According to hybrid DFT (HSE06), a Nb substitutional on Zr (Nb_Zr) in ordered Hf0.75Zr0.25O2 (I-42m) has a zero-phonon transition energy for hole capture by the q = 0 defect of 3.83 eV, a dFC (hole capture, initial charge state 0) of 1.13 eV, a mean energy of the phonons coupled to hole capture by a centre of charge 0 of 70 meV, a lower-bound Huang-Rhys factor for capture of a hole by the defect with charge 0 of 16.3, a classical hole capture barrier (q = 0) of 1.61 eV and an Eem (radiative h⁺ capture, initial charge 0) of 2.70 eV. According to r2SCAN+rVV10 with HSE06 band edges, a C substitutional on As (C_As) in ordered CdSn0.5Si0.5As2 (I-4) has an acceptor ionization energy (0/-) of 0.02 eV and an Ec − ε(0/-) of 0.90 eV. According to DFT (r2SCAN), a (0001)-oriented delta-Al3Ni2 surface (Al-terminated, with Ni beneath) has an average surface stress (fxx + fyy)/2 (positive in tension) of 2.4 N/m. At the r2SCAN+rVV10 with HSE06 band edges level, As in an interstitial position (As_i) in α-germanium monotelluride (R3m) (in the growth that favours it most) shows a formation energy E_f of the defect with charge +3 for a Fermi level at the top of the valence band of 2.41 eV, a formation energy E_f of the defect with charge 0 for a Fermi level at the top of the valence band of 2.21 eV, a formation energy E_f of the defect with charge -1 for a Fermi level at the top of the valence band of 2.37 eV, a formation energy E_f of the defect with charge -2 for a Fermi level at the top of the valence band of 3.38 eV and a formation energy E_f of the defect with charge -3 for a Fermi level at the top of the valence band of 4.22 eV.